Simulation summary

| Crystal | Symmetry | System | Method | Remark | Result |
|---|---|---|---|---|---|
| CuSc₃As₂Te₂ | P4̄m2, #115 | - | PBEsol | - | stiffness matrix element C13 52.09 GPa; stiffness matrix element C33 59.92 GPa; stiffness matrix element C44 5.78 GPa; polycrystalline Poisson's ratio ν (Hill average) 0.444; speed of sound (longitudinal, polycrystalline) 3.818 km/s; transverse wave speed cT in a polycrystalline solid 1.210 km/s |
| epsilon1-Cu3Ge | Pmmn | +3% biaxial strain in the (010) plane | r2SCAN | doubtful | ΔE vs. the undeformed cell 12.30 meV per atom |